Calculated properties

Compound	Space group	System	Method	Result
trigonal Te(10-11) slab	No. 152	12.6 Å thick film	PBE	mean distance to the nearest neighbour 2.863 Å; distance between the film's outermost nuclei 9.990 Å; shortest distance between two atoms 2.787 Å
Au(001) slab	-	4.2 Å thick film	PBE	mean distance to the nearest neighbour 2.903 Å; distance between the film's outermost nuclei 2.029 Å; shortest distance between two atoms 2.903 Å
hexagonal MnNiGe(11-20) slab	No. 194	8.2 Å thick film	PBE	mean distance to the nearest neighbour 2.442 Å; distance between the film's outermost nuclei 6.421 Å; shortest distance between two atoms 2.321 Å
ordered Ge0.5Si0.5O2(100) slab	No. 65	15.3 Å thick film	PBE	mean distance to the nearest neighbour 1.795 Å; distance between the film's outermost nuclei 14.86 Å; shortest distance between two atoms 1.701 Å
ordered W0.5Mo0.5(100) slab	No. 65	4.7 Å thick film	PBEsol	mean distance to the nearest neighbour 2.645 Å; distance between the film's outermost nuclei 2.964 Å; shortest distance between two atoms 2.631 Å
SrCaN(110) slab	No. 10	6.3 Å thick film	r2SCAN	mean distance to the nearest neighbour 2.372 Å; distance between the film's outermost nuclei 4.804 Å; shortest distance between two atoms 2.302 Å
alpha-Zr	P63/mmc	(10-10) surface, 13.8 Å film	PBEsol	mean distance to the nearest neighbour 3.097 Å; distance between the film's outermost nuclei 11.73 Å; shortest distance between two atoms 3.061 Å
CdPbSSe(11-20) slab	No. 160	8.2 Å thick film	PBEsol	mean distance to the nearest neighbour 2.596 Å; distance between the film's outermost nuclei 6.925 Å; shortest distance between two atoms 2.513 Å
Si2GeN4(010) slab	No. 11	4.4 Å thick film	PBEsol	mean distance to the nearest neighbour 1.700 Å; distance between the film's outermost nuclei 3.670 Å; shortest distance between two atoms 1.615 Å
ordered FeGe0.5Si0.5(100) slab	No. 4	4.6 Å thick film	PBE	mean distance to the nearest neighbour 2.346 Å; distance between the film's outermost nuclei 3.313 Å; shortest distance between two atoms 2.287 Å
ordered Mg2Si0.5Ge0.5(11-20) slab	No. 166	4.5 Å thick film	PBE	mean distance to the nearest neighbour 2.697 Å; distance between the film's outermost nuclei 2.336 Å; shortest distance between two atoms 2.689 Å
SiTe2(110) slab	No. 122	6.7 Å thick film	PBEsol	mean distance to the nearest neighbour 2.421 Å; distance between the film's outermost nuclei 6.739 Å; shortest distance between two atoms 2.333 Å
ordered Cd0.2Zn0.8Se(100) slab	No. 119	8.1 Å thick film	PBEsol	mean distance to the nearest neighbour 2.418 Å; distance between the film's outermost nuclei 6.617 Å; shortest distance between two atoms 2.387 Å
wurtzite InN	P63mc	(11-20) surface, 5.3 Å film	PBEsol	mean distance to the nearest neighbour 2.093 Å; distance between the film's outermost nuclei 3.641 Å; shortest distance between two atoms 2.066 Å
WAlN2(11-20) slab	No. 156	8.9 Å thick film	PBEsol	mean distance to the nearest neighbour 1.879 Å; distance between the film's outermost nuclei 7.685 Å; shortest distance between two atoms 1.818 Å
In3Al2As2Sb3(100) slab	No. 44	8.9 Å thick film	PBE	mean distance to the nearest neighbour 2.657 Å; distance between the film's outermost nuclei 7.973 Å; shortest distance between two atoms 2.453 Å
CrFeTe2(11-20) slab	No. 164	4.0 Å thick film	PBEsol	mean distance to the nearest neighbour 2.580 Å; distance between the film's outermost nuclei 2.800 Å; shortest distance between two atoms 2.563 Å
rock-salt NbC(110) slab	-	7.9 Å thick film	PBEsol	mean distance to the nearest neighbour 2.146 Å; distance between the film's outermost nuclei 6.289 Å; shortest distance between two atoms 2.077 Å
MoPt	-	(100)-oriented film, ~11 Å slab cut parallel to {0001} of the hexagonal parent structure, with Re occupying the outermost Mo sites	PBE	mean distance to the nearest neighbour 2.675 Å; height between the outermost atoms 8.937 Å; distance from a replaced site to the nearest atom of the rest of the film 2.597 Å
W2MoS6	No. 8	ultrathin sheet, 1 monolayer	PBE+D3(BJ)	mean distance to the nearest neighbour 2.406 Å; height between the outermost atoms 3.152 Å; lattice constant a 3.157 Å; lattice constant b 16.40 Å
Zn6SeTe5(100) slab	No. 5	6.4 Å thick film	PBEsol	mean distance to the nearest neighbour 2.524 Å; distance between the film's outermost nuclei 4.596 Å; shortest distance between two atoms 2.416 Å
Mg3ZnSe4	R-3m	(11-20) surface, 5.7 Å film	PBEsol	mean distance to the nearest neighbour 2.595 Å; distance between the film's outermost nuclei 3.945 Å; shortest distance between two atoms 2.525 Å
AgPd2AuSn2(10-10) slab	No. 164	16.1 Å thick film	PBEsol	mean distance to the nearest neighbour 2.715 Å; distance between the film's outermost nuclei 15.61 Å; shortest distance between two atoms 2.579 Å
ordered Zr0.5Ti0.5Si(010) slab	No. 26	10.3 Å thick film	PBEsol	mean distance to the nearest neighbour 2.507 Å; distance between the film's outermost nuclei 9.261 Å; shortest distance between two atoms 2.375 Å